First-principles data

| Formula | Space group | Method | Remark | Energy of mixing from Ge and As in the Pm-3m structure [meV/atom] |
|---|---|---|---|---|
| GeAs | P4/mmm | r2SCAN meta-GGA | doubtful: it includes the strain energy of another functional's geometry | -64.89 |